HSE predicts that a Ni-on-vanadium substitution (Ni_V) in CsCl-type VRu (site fraction 1/16) has a ΔE_sub of -1.1 eV.
PET-OMat-S (machine-learned potential) predicts that Ge substituting for Si in TaNiSi (R-3m) (1 in 8) has a ΔE_sub of 0.4 eV.
SevenNet-l3i5 (machine-learned potential) predicts that Ti substituting for Sc (site 2 of 3) in Sc5Si6 (P2/m) (1 in 20) has a ΔE_sub of 0.1 eV.
HSE gives a Zr-on-Hf substitution (ZrHf) in hexagonal HfTiAsP (P-6m2) (site fraction 1/8) (remark: doubtful: it includes the strain energy of another functional's geometry) a ΔE_sub of -0.3 eV.
PET-MAD-S 1.6 (machine-learned potential) predicts that a substitutional Ti impurity (TiTa) (16-fold site) in hexagonal Ta (P63/mmc) (site fraction 1/36) has a ΔE_sub of 0.2 eV.
AM05 predicts that Cl substituting for Br (site 2 of 2) in KTl2Br3 (C2/m) (1 in 15) (remark: doubtful: it includes the strain energy of another functional's geometry) has a ΔE_sub of -0.2 eV.
rVV10 predicts that a K-on-Zr substitution (KZr) in 1T-ZrTe2 (P-3m1) (site fraction 1/9) has a ΔE_sub of 2.6 eV.
r²SCAN+SOC gives a Cu-on-Zn substitution (CuZn) in cubic ScAuZnIn (F-43m) (site fraction 1/8) (remark: doubtful: it includes the strain energy of another functional's geometry) a ΔE_sub of -0.2 eV.
MACE-MPA-0 (machine-learned potential) gives a Ni-on-Co substitution (NiCo) in cubic YbCo2 (Fd-3m) (site fraction 1/16) a ΔE_sub of -0.6 eV.
GGA-PBEsol predicts that a Bi-on-Cu substitution (BiCu) in chalcopyrite CuGaTe2 (site fraction 1/8) (remark: doubtful) has a ΔE_sub of 2.5 eV.
r²SCAN+SOC predicts that a Pb-on-vanadium substitution (Pb_V) in B-V2O5 (C2/c) (site fraction 1/8) has a ΔE_sub of 7.9 eV.
HSE predicts that a N-on-O substitution (NO) in rhombohedral Hf2Zr2C3O (R-3m) (site fraction 1/4) (remark: doubtful: it includes the strain energy of another functional's geometry) has a ΔE_sub of 1.3 eV.
r²SCAN+D4 gives a F-on-O substitution (FO) in rhombohedral GaAlO2 (R-3m) (site fraction 1/14) a ΔE_sub of 0.1 eV.
r²SCAN gives a Bi-on-Pb substitution (BiPb) (site 2 of 5) in monoclinic Pb5Sn2Se2Te5 (Cm) (site fraction 1/15) a ΔE_sub of 1.3 eV.
r²SCAN predicts that a Sc-on-Zn substitution (ScZn) in gahnite (ZnAl2O4) (site fraction 1/8) has a ΔE_sub of -0.9 eV.
BEEF-vdW gives Sr substituting for Ca in Ca2RhAl3 (R-3m) (1 in 8) (remark: doubtful: it includes the strain energy of another functional's geometry) a ΔE_sub of 0.5 eV.
PET-OMat-S (machine-learned potential) predicts that a Si-on-Ge substitution (SiGe) in tetragonal ScNi9Ge2 (P4/mmm) (site fraction 1/8) has a ΔE_sub of -0.6 eV.
vdW-DF-cx predicts that a Mn-on-Ni substitution (MnNi) (site 3 of 3) in hexagonal WNi7 (P-6m2) (site fraction 1/21) (remark: doubtful: it includes the strain energy of another functional's geometry) has a ΔE_sub of 0.4 eV.
SOGGA predicts that an Ag-on-Hg substitution (AgHg) (next to 4 Te) in rhombohedral Hg2SeTe (R3m) (site fraction 1/16) (remark: doubtful: it includes the strain energy of another functional's geometry) has a ΔE_sub of 0.4 eV.
HSE predicts that a Zr-on-Y substitution (ZrY) (next to 4 P) in monoclinic Y4AsP2 (P21/m) (site fraction 1/16) has a ΔE_sub of 1.1 eV.
HSE predicts that Sn substituting for Pb (site 3 of 4) in MgPb7Se8 (P-1) (1 in 14) (remark: doubtful: it includes the strain energy of another functional's geometry) has a ΔE_sub of 0.4 eV.
optB86b-vdW gives a Bi-on-Te substitution (BiTe) (next to 3 As) in trigonal Sn2As2Te5 (P-3m1) (site fraction 1/20) (remark: doubtful: it includes the strain energy of another functional's geometry) a ΔE_sub of -0.1 eV.
rMS-RPBEl gives a Pb-on-Ga substitution (PbGa) in tetragonal TiRhPdGa (I-4m2) (site fraction 1/8) (remark: doubtful: it includes the strain energy of another functional's geometry) a ΔE_sub of 2.0 eV.
r²SCAN+rVV10 predicts that a Cr-on-Te substitution (CrTe) (3-fold site) in beta-As2Te3 (R-3m) (site fraction 1/21) has a ΔE_sub of 0.6 eV.